r2SCAN+rVV10 predicts that WO3 (P4mm) has a magnetic moment per atom of 0.00 μ_B/atom.

r2SCAN+rVV10 predicts that orthorhombic Rb2AuSb (No. 63) has a K0 of 19 GPa.

r2SCAN+U predicts that Li2CrO3 (R3m) has a ρ of 3.74 g/cm^3 and a ΔE vs. competing phases of 153 meV per atom.

r²SCAN gives cubic CoHfF6 (No. 225) a formation energy per atom of -3.37 eV per atom.

In experiments on AlPO4 (phase not stated), the optical gap is 8.1 eV. DD-r2SCANH gives monoclinic AlPO4 (aluminum phosphate) (No. 9) a theoretical bandgap of 10.65 eV.

DD-r2SCANH with spin-orbit coupling gives orthorhombic Sn2SF2 (No. 44) a theoretical bandgap of 1.84 eV.

GGA-PBEsol gives Ho2S3 (R-3c) a Hubbard-I f-to-conduction-band excitation energy of 6.2 eV.

r2SCAN+rVV10 gives trigonal TlSnSbSe3 (No. 156) a formation energy per atom of -0.40 eV per atom.

r2SCAN+rVV10 gives orthorhombic CsGeBr2Cl (No. 31) a magnetic moment per atom of 0.00 μ_B/atom.

r2SCAN+rVV10 gives BeCO3 (P63/m) a magnetic moment per atom of 0.00 μ_B/atom.

r²SCAN predicts that orthorhombic Na5Mn6Sb4As2 (No. 35) has a ρ of 4.35 g/cm^3, a ΔE vs. competing phases of 47 meV per atom, a cohesive energy (E_coh) of 2.89 eV per atom and a DOS at the Fermi level of 0.30 per eV per atom.

r²SCAN predicts that rhombohedral Ba3Ir2O9 (No. 166) has a maximum on-site magnetic moment of 0.92 μB, a volume magnetization μ0M of 0.00 T and a magnetic energy difference ΔE = E_other − EFM (lowest-energy other order) of -139.1 meV per magnetic atom.

HSE predicts that monoclinic Ca2Zn2HfN4 (No. 12) has a theoretical minimum direct band gap of 2.49 eV.

In the lab, BaF2 (Fm-3m) shows a density of 4.9 g/cm³ and a cohesive energy of 366.7 kcal/mol. r²SCAN predicts that cubic barium fluoride (No. 225) has a ρ of 4.90 g/cm^3, a ΔE vs. competing phases of -847 meV per atom and a cohesive energy (E_coh) of 5.43 eV per atom.

r2SCAN+U fit to orders predicts that triclinic MnAs2O5 (No. 1) (transition: Curie) has a paramagnetic Curie temperature θp by total-energy mapping of magnetic orders of -237 K and a spin-wave bandwidth (total-energy mapping method) of 24 meV.

HSE predicts that tetragonal LiCuB2Se4 (No. 82) has a theoretical bandgap of 2.61 eV.

r²SCAN predicts that orthorhombic RuOF3 (No. 71) has a theoretical minimum direct band gap of 1.17 eV.

r²SCAN gives hexagonal Rh3Tl2Pb (No. 187) a formation energy per atom of -0.07 eV per atom.

r²SCAN gives monoclinic Eu2Ta2O7Cl2 (No. 12) a ρ of 7.49 g/cm^3, a ΔE vs. competing phases of 5 meV per atom and a cohesive energy (E_coh) of 6.32 eV per atom.

r²SCAN gives YTh2HO5 (P3m1) a volume of 14.0 Å³/atom.

r²SCAN gives LiGaH4 (C2221) a formation energy per atom of -0.14 eV per atom.

rev-vdW-DF2 gives rhombohedral LaYTe3 (No. 160) a theoretical bandgap of 0.96 eV.

r2SCAN disordered spins gives tetragonal Mn3FeIr6 (No. 123) (transition: Curie) a TC^MFA (disordered spins) of 1113 K.

r²SCAN predicts that hexagonal V3Mn3BeGe2 (No. 189) has a volume of 13.4 Å³/atom.